Computed values

## corundum (Al2O3), (V_{O} + Ca_{Al}) complex, charge +2, spin 1/2, about C1 symmetry, nucleus: Al with 6 O at 1.84 to 2.02 Å, 2.02 Å from the atom with the most spin
HSE results
²⁷Al quadrupolar coupling constant: 3.16 MHz
quadrupolar asymmetry parameter ηQ: 0.86
integrated spin magnetization in the atom's Voronoi volume: -0.006 electrons
l = 0 projected spin population in the atom's PAW sphere: -0.001 electrons
integrated p spin density inside the atomic PAW sphere: -0.003 electrons
d-orbital spin population in the atom's PAW sphere: -0.002 electrons

## wurtzite AlN in P6_3mc, (V_{Al} + Y_{Al}) complex, charge -1, spin 1, about Cs symmetry, nucleus: Al with 4 N at 1.78 to 1.92 Å, 3.14 Å from the atom with the most spin, mean of 2 alike
HSE results
²⁷Al quadrupolar coupling constant: -6.81 MHz
quadrupolar asymmetry parameter ηQ: 0.86
integrated spin magnetization in the atom's Voronoi volume: 0.000 electrons
l = 0 projected spin population in the atom's PAW sphere: -0.001 electrons
integrated p spin density inside the atomic PAW sphere: -0.001 electrons
d-orbital spin population in the atom's PAW sphere: 0.002 electrons